When monoclinic La₄CoBr₅ (C2/m, #12) is calculated with DFT-r2SCAN, the calculated energy band gap is 0.00 eV.

When a C interstitial (Cᵢ) in monoclinic Hf₅O₂N₅ (C2/m, #12) is calculated with DFT-r2SCAN, the E_b of one added C atom is -2.86 eV, the volume occupied by a single inserted C atom is 4.9 Å^3 and the change in the cell's net magnetic moment due to a single carbon interstitial is 0.00 μB.

When CuGe15Te8Se8 (P1) is calculated with DFT-r2SCAN, the modulus of rigidity is 18 GPa and the modulus of elasticity in tension is 44 GPa.

We ran DFT-r2SCAN on a neutral O vacancy (VO) in beta-CdUO₄ and found that its change in net magnetic moment per vacancy is 0.00 μB.

We ran DFT-HSE06 on calcite-type AlBO3 (R-3c) and found that its calculated smallest valence-to-conduction band separation at the same k-point is 8.07 eV.

When NdZnPO (R-3m) is calculated with DFT-r2SCAN, the ΔE_f is -2.04 eV atom⁻¹.

We ran r²SCAN+U on LiMg3VO5 (Cm) and found that its mean atomic volume is 9.2 Å^3/atom.

When Cr3Si-type Mo₃Si(111) is calculated with r²SCAN+rVV10, the surface formation energy is 3.39 J/m2.

When Zn2TeSe (P-4m2) is calculated with r²SCAN+rVV10, the modulus of rigidity is 27 GPa and the modulus of elasticity in tension is 70 GPa.

We ran DFT-r2SCAN on a H interstitial (Hᵢ) in orthorhombic La₃Ni₂Cu₃ (Cmcm, #63) and found that its E_b of one added H atom is 0.61 eV, its volume occupied by a single inserted H atom is 0.4 Å^3 and its change in the cell's net magnetic moment due to a single hydrogen interstitial is 0.00 μB.

When tetragonal Sc₂NiGa₈ (P4/mmm, #123) is calculated with DFT-r2SCAN, the magnetic moment is 0.00 Bohr magnetons per atom.

When triclinic SrWN₃ (P1, #1) is calculated with DFT-HSE06, the calculated energy band gap is 2.01 eV.

When CrB-type MnB is calculated with DFT-r2SCAN, the ΔE_f is -0.46 eV atom⁻¹. As measured, MnB (Pnma) has a formation enthalpy of -75.31 kJ/mol (298 K).

We ran DFT-r2SCAN on Heusler Co₂TiAl and found that its mass density is 6.49 g cm⁻³, its signed distance to the hull of all other phases (positive above) is -81 meV per atom, its E_coh per atom is 5.04 eV atom⁻¹ and its D(E_F) is 0.25 per eV per atom.

When the (101) surface of Mg3Mn4Si4 (Immm) is calculated with DFT-r2SCAN, the work function is 3.92 eV.

When orthorhombic SrGa₂Te₄ (Cccm, #66) is calculated with DFT-r2SCAN, the ΔE_f is -0.89 eV atom⁻¹.